Computed values

Task: estimate the HSE06 hybrid DFT result for oxygen vacancy (V_O) in a-InGaZnO4 (site-averaged (5 sites), O site coordinated by 1 In + 3 Zn, E_F = E_CBM, reference ½O2) (remark: a learned potential made the glass; not checked against measurements; some of its traps are shallow in r2SCAN, and may ionise in a larger cell).
Answer: defect formation energy E^f[X^q] for q = 0 3.37 eV

Task: estimate the HSE06-D3//r2SCAN+rVV10 result for amorphous SiO2 bearing 4.1 OH per nm², with adsorbed NF3 (coverage 0.69 per nm², reacted: split into NOF (with O from the surface, unbound) and 2 × F (on Si), 2 F-N bonds opened) (remark: the same calculation in r2SCAN+rVV10 missed its lab check; one small patch, and a learned potential made the glass; the surface is metastable, as it has a lower form; other products may be lower).
Answer: energy of reactive adsorption from the gas phase, negative for exothermic adsorption -4.36 eV